α-quartz SiO2 (space group P3221), C on Si's site next to interstitial Li, charge 0, C1 symmetry, local vibrational mode: the highest of 3, mainly a stretch of O-C by HSE06 at r2SCAN's lattice (remark: its lab check passed, but had no case like this) → harmonic wavenumber 1382 cm-1
silicon dangling bond with two N neighbors and one O neighbor, near the interface between Si(001) and Si4O5N2, 4.1 Å into the amorphous Si4O5N2 from interface 1, total charge 0, reaction: Si-H + H′2 → Si-H′ + HH′ by RPBE (remark: one path at one site in one model; not checked against measurements) → forward barrier 1.87 eV, reverse barrier 3.09 eV, reaction energy (final less initial state) -1.21 eV
gaseous NbI4, name: niobium tetraiodide by ωB97M-V//ωB97X-D3(BJ) → Nb 4d share of the orbital emptied by vertical ionization 63 %, I 5p share of the orbital emptied by vertical ionization 33 %, root-mean-square radius of the orbital emptied by vertical ionization 1.9 Å
gas-phase reaction [AlH2Me]2 → 2 AlH2Me by a collision-limit estimate on PBE0-D3(BJ) (remark: not checked against measurements) → log10 of an upper bound on the high-pressure rate constant in s⁻¹ (200 °C) 0.9, log10 of an upper bound on the high-pressure rate constant in s⁻¹ (300 °C) 3.8, log10 of an upper bound on the high-pressure rate constant in s⁻¹ (400 °C) 5.9